Simulation summary

Ge on Zn's site in MgZnSe2 (P-4m2) (an ordered alloy) was studied in r²SCAN+rVV10 with HSE06 band edges (remark: such peaks were too low in GaN), where its PL band maximum ħω_max for radiative capture of a CBM electron in charge state +1 equals 1.05 eV.
Al-terminated θ-CuAl2(001) with subsurface interstitial H (H coverage of 1.4 atoms/nm², most favorable site at most 2.15 Å beneath the surface) was studied in RPBE on rescaled rev-vdW-DF2 geometries (remark: the same calculation in rev-vdW-DF2 missed its lab check on pure metals), where its E_abs(H) vs. ½ H2(g) (exothermic if < 0) equals 0.59 eV and its relative energy (on-surface hydrogen taken as zero) equals 0.56 eV.
Within a mean-field microkinetic model on rev-vdW-DF2 (worse than guessing on published processes), thermally activated atomic layer deposition of NiAl on the Al termination of NiAl(100) by alternating exposure to Ni(N,N,N',N'-tetramethylethylenediamine)Cl2 and then Al(C2H5)3 (doses: 10 Pa for 2 s then 100 Pa for 10 s, with 5 s purges, tmeda: tetramethylethylenediamine) (remark: this model missed its lab check; growth from the precursor alone may be false; the precursor already loosens a ligand as it lands; the model has no sink for the precursor's carbon, so any that stays limits growth; the cycles deposit an excess of the co-reactant's metal, off the film's composition, with solid C favoured; the amount may depend on the film's assumed reach; the co-reactant alone keeps depositing its own metal) is found to have a net GPC (Al, 200 °C) of 1100 atoms/nm² and a net GPC (Ni, 200 °C) of 29 atoms/nm².
An ordered monolayer of the sulfonic acid C10H5F17O3S (R-SO3H → RSO3* + ½ H2, R = 1H,1H,2H,2H-perfluorodecyl) on unmodified TiN (100) surface (molecules packed at 2.8 per nm², 1 to a cell) was studied in BEEF-vdW on rev-vdW-DF2 geometries (remark: this kind of calculation missed its lab check; such changes were mostly too negative), where its change in work function after coating (Δφ) equals 1.62 eV.
The etch step CHF3(g) → CF2 (near the surface, with no covalent bond to it) + F (on 2 Ga) + H (on 1 O) (CHF3 breaking its C-F bond) on β-Ga2O3(010) surface without terminating groups (simulation box with 1.37 nm² in-plane area) was studied in r²SCAN+rVV10 (remark: the surface is metastable, as it has a lower form), where its zero-point vibrational energy (ZPVE) correction to the pre-reaction adsorption energy equals 0.02 eV and its zero-point energy correction to the reaction energy relative to the separated reactants equals -0.07 eV.
CH3CN* dissociation to CH2CN* and H* on the Al/Co-terminated CoAl(110) surface at a preadsorbed Al coverage of 14.3 nm⁻² (slab area 0.91 × 10⁻¹⁴ cm² per cell) was studied in RPBE//rev-vdW-DF2, where its reaction barrier measured from the adsorbed reactant equals 1.06 eV, its E_a,rev (from separately adsorbed products) equals 1.83 eV, its transition-state energy relative to the gas-phase reactant equals 0.51 eV and its difference in gas-referenced transition-state energy between the covered and clean surfaces (covered − clean) equals 0.17 eV.
The reaction HF(g) → HF(surface, split or whole) on tetragonal SrTiO3(001) surface with SrO termination, bare to begin with, plus 0.8 adsorbed HF per nm² (periodic surface cell, 1.21 nm² in area) was studied in rev-vdW-DF2//r²SCAN+rVV10 (remark: not checked against measurements), where its coverage-averaged reaction energy, 0 → this coverage equals -2.17 eV.
Within rev-vdW-DF2, the reaction Ni(CH2CHCH2)(Cp)* → Ni(Cp)* + CH2CHCH2* on Ni/Si-terminated NiSi(111) precovered with 1.9 (Cp) per nm² (slab area 1.54 × 10⁻¹⁴ cm² per cell) (remark: this method missed its lab check on clean surfaces' barriers; DFT didn't follow the whole path) is found to have a reaction barrier measured from the adsorbed reactant of 0.30 eV and a transition-state energy relative to the gas-phase reactant of -1.68 eV.
W(CO)3(ads) → W(CO)2(ads) + CO(ads) on W(110) was studied in harmonic transition-state theory on r²SCAN+rVV10//rev-vdW-DF2 (remark: the same calculation in rev-vdW-DF2 missed its lab check on barriers; only an estimate, as no saddle converged), where its log10 of the forward rate coefficient in s⁻¹ at 200 °C equals 6.2, its log10 of the forward rate coefficient in s⁻¹ at 300 °C equals 7.4, its log10 of the forward rate coefficient in s⁻¹ at 400 °C equals 8.2 and its common logarithm of the rate constant of the back reaction in s⁻¹ per site, at 300 °C and unit coverages equals 5.1.
The etch step (*N)SiF3 + Cl2(g) → *NCl + SiClF3(g) (Cl2 breaking the last Si-N back bond; once the site has reacted with 2 HF; the site also has a dative bond) on (0001)-oriented β-Si3N4 covered by NH2 and NH species at respective areal densities of 6.0 and 6.0 per nm² (simulation box with 1.50 nm² in-plane area) was studied in HSE06-D3(BJ)//r²SCAN+rVV10 with a ωB97M-V cluster correction (remark: r2SCAN+rVV10 missed its lab check on barriers; a higher saddle may lie on the way; a lower path may exist; other bonds change too; the reference surface relaxed to a lower form), where its activation energy E_a with respect to the adsorbed reactant state equals 1.75 eV, its TS energy relative to isolated reactants equals 1.38 eV and its largest forward energy span between any two states of the reaction profile, including desorption equals 1.75 eV.
Within DFT-r2SCAN, an O atom (bonded to 2 In and 1 Ga; 3.89 Å from the defect) at interstitial H (charge +1; as a hydroxyl; nearest metals Zn at 2.3 Å, In at 2.6 Å, Ga at 2.8 Å, Zn at 2.9 Å and Ga at 2.9 Å) in amorphous In-Ga-Zn oxide (In:Ga:Zn = 1:3:2) (remark: not checked against measurements; a learned potential made the glass; includes a lasting rearrangement of the glass; without the cell's charged background, about 0.2 eV higher per unit of positive charge; with the core hole its sign may differ) is found to have an O 1s binding energy shift without final-state effects, relative to the O average in the defect-free film of 0.20 eV and an initial-state chemical shift of the O 1s XPS binding energy from the same atom's defect-free value of 0.01 eV.
Within DFT-HSE06, a complex of a F-for-O substitution and an O-site vacancy in o-HfO2 (Pca2_1) (charge 0, spin 1/2, on the O site with 3 Hf at a mean 2.10 Å and the O site with 4 Hf at a mean 2.18 Å, about C1 symmetry, nucleus: Hf with 7 O at 2.03 to 2.26 Å, 5.9 Å from the atom with the most spin) (remark: hardly checked against measurements for such a metal; the electron may be partly the host's own; the orbital term is left out, and may be large; the isotropic part lacks core polarization) is found to have a hafnium-177 hyperfine interaction tensor eigenvalue closest to zero of 8.63 MHz, a ¹⁷⁷Hf principal hyperfine coupling constant (middle by magnitude) of 8.82 MHz and a ¹⁷⁷Hf HFC principal value A_ii (greatest in magnitude) of 9.97 MHz.
Within PBEsol ΔSCF on r²SCAN+rVV10 geometries, a C atom (in CHF2; bonded to H and 2 F, and to C of the surface) of reacted CF2 (turned into CHF2 (with H from the slab, on C)) on α-cristobalite SiO2(101) surface with 4.9 Si-CH3 groups per nm² (at a coverage of 0.61/nm²) (remark: not checked against measurements; other products may be lower) is found to have a ΔE_B(C 1s) relative to C bound to 2 F in CF2(g) of -3.68 eV.
Within DFT-r2SCAN, a Zn atom (bonded to 3 O; to 5 O without the defect; 2.56 Å from the defect) at an O vacancy holding two H (charge 0; as two H on metals; the missing O was bonded to 2 In, 1 Ga and 1 Zn; nearest metals In at 2.0 Å, Ga at 2.3 Å, Zn at 2.6 Å, In at 2.6 Å and Zn at 3.5 Å) in amorphous InGaZnO4 of low density (4.75 g/cm³) (remark: not checked against measurements; a learned potential made the glass; includes a lasting rearrangement of the glass; with the core hole its sign may differ) is found to have a Zn 1s binding energy shift without final-state effects, relative to the Zn average in the defect-free film of 0.87 eV and an initial-state chemical shift of the Zn 1s XPS binding energy from the same atom's defect-free value of 0.82 eV.
one Hf atom on free-standing monolayer 1T-HfSe2 with two Se vacancies, one in each face and as close as they can be was studied in r²SCAN+rVV10 (remark: this method missed its lab check; the empty opening is metastable), where its binding strength at the deepest site, measured from the isolated atom (positive if bound) equals 5.21 eV, its energy at the top of the pass-through barrier, relative to the atom far from the sheet equals -4.04 eV, its energy change on moving one Hf atom from the bulk to its most stable site equals 1.47 eV, its formation energy of the pass-through transition state, referenced to bulk Hf equals 2.65 eV, its energy change from an adatom on the pristine sheet to the most stable site equals -0.71 eV and its energy change from an adatom on the pristine sheet to the transition state for crossing the sheet equals 0.47 eV.
gaseous WO(CH3)3Cl was studied in ωB97X-D3(BJ), where its dipole moment equals 1.62 D.